DFT results

SnSTe, nanosheet by RPBE (remark: doubtful) -> WF 4.83 eV
Cr2Te2P, nanosheet by DFT (PBEsol) (remark: not the ground state) -> WF 4.80 eV
TaSe2, nanosheet, biaxially strained in plane by +2.4% by DFT (r2SCAN) -> WF 5.62 eV
MoSeTe, sheet, on the lattice of HfSeTe by rVV10 (remark: doubtful) -> WF 5.14 eV
Re2S3Se, sheet by DFT (PBEsol) (remark: doubtful) -> WF 4.64 eV
Nb2Mo2S5Se3, nanosheet by DFT (PBE) -> WF 5.74 eV
Ti3Se4Te2, sheet by rev-vdW-DF2 (remark: doubtful) -> WF 5.57 eV
TiSnSSe3, nanosheet, uniaxial strain εxx = +1%, x ∥ shortest lattice vector by DFT-LDA -> WF 5.66 eV
Nb2CO2, nanosheet by DFT (PBE) -> WF 5.75 eV
NbSe2, nanosheet by rev-vdW-DF2 -> WF 5.12 eV
TiSe2, sheet by SCAN -> WF 5.39 eV
GeSc2Te4, nanosheet, biaxially strained in plane by -1.2% by rev-vdW-DF2 (remark: doubtful) -> WF 5.05 eV